DFT results

LaMnCuGe2 (I-4m2) / r2SCAN / calculated E_gap 0.00 eV
Lu4Pt7Ga6 intermetallic (Im-3m) / r2SCAN / crystal density 14.07 g/cc / decomposition energy (negative if stable) -42 meV/atom / cohesive energy per atom 5.48 eV/atom / density of states at the Fermi level 0.24 per eV per atom
zinc platinum fluoride ZnPtF6 (R-3) / HSE06 / calculated E_gap 4.32 eV
francium iron fluoride Fr2FeF7 (I4/mmm) / r2SCAN+U / ΔHf -2.34 eV/atom
Cs2PaF7 (Cmme) / r2SCAN+rVV10 / net magnetic moment μ 0.00 μB per atom
rubidium chromium manganese arsenide Rb2CrMnAs2 (Pccm) / r2SCAN+rVV10 / volume per atom 26.1 Å³/atom
BaGdCuO2(BO3) (P4bm) / r2SCAN / ΔHf -2.72 eV/atom
HoOCl (holmium oxychloride) (P4/nmm) / PBE / crystal density 7.05 g/cc
Lu2BiO4I (R-3m) / PBE / volume per atom 17.9 Å³/atom
rubidium gold bromide RbAuBr3 (C2/m) / HSE06 / calculated E_gap 0.77 eV
sodium lanthanum cadmium oxide Na2La4Cd2O9 (R-3m) / r2SCAN / net magnetic moment μ 0.00 μB per atom
rock-salt cesium hydride (Fm-3m) / AFQMC on cohesion (against r2SCAN) / AFQMC correction to the cohesive energy 0.07 eV/atom
vanadium cobalt nickel silicide V2Co3NiSi2 (Pn-3m) / r2SCAN / crystal density 7.29 g/cc / decomposition energy (negative if stable) 66 meV/atom / cohesive energy per atom 5.10 eV/atom / density of states at the Fermi level 0.72 per eV per atom
nickel zirconium sulfide Ni2ZrS4 (I41/a) / r2SCAN / G-modulus 43 GPa / Young modulus 115 GPa
RhNbO4 (C2/m), no spin / r2SCAN / ΔHf -2.03 eV/atom
RbBrF4 (rubidium tetrafluorobromate(III)) (Amm2) / r2SCAN / net magnetic moment μ 0.00 μB per atom